Simulation summary

Y6Ni2Li3CuAl6 (space group P-6) by PBEsol+DMFT => largest lasting moment of a d shell in the paramagnet 0.057 μB, largest instantaneous moment of a d shell 0.990 μB, mass enhancement of the quasiparticles 1.030
Pd4Ni2Pt3 (space group Fmm2) by PBEsol+DMFT => largest lasting moment of a d shell in the paramagnet 0.537 μB, largest instantaneous moment of a d shell 1.063 μB, mass enhancement of the quasiparticles 1.554
ferroelectric LiNbO3 (space group R3c) by PBEsol+DMFT => largest lasting moment of a d shell in the paramagnet 0.047 μB, largest instantaneous moment of a d shell 1.359 μB
BaMnFeP2, thin (100)-oriented layer, about 8 Å thick, with Co for the outermost Mn by PBEsol+DMFT => largest lasting moment of a d shell in the paramagnet 1.780 μB, largest instantaneous moment of a d shell 2.264 μB
awaruite (Ni3Fe) by PBEsol+DMFT => largest lasting moment of a d shell in the paramagnet 2.527 μB, largest instantaneous moment of a d shell 2.747 μB
MnZn3Te4 (space group P-42m), Bi_Te defect, 1 in 16 by PBEsol+DMFT => largest lasting moment of a d shell in the paramagnet 4.766 μB, largest instantaneous moment of a d shell 4.792 μB
MgMnIn4Se8 (space group R3m), I substituting for Se (next to 4 In), 1 in 16 by PBEsol+DMFT (remark: not the ground state) => largest lasting moment of a d shell in the paramagnet 4.444 μB, largest instantaneous moment of a d shell 4.490 μB
Ti3V2N4(001) surface (space group C2/m), 12.4 Å film by PBEsol+DMFT => largest lasting moment of a d shell in the paramagnet 0.769 μB, largest instantaneous moment of a d shell 1.989 μB, mass enhancement of the quasiparticles 1.522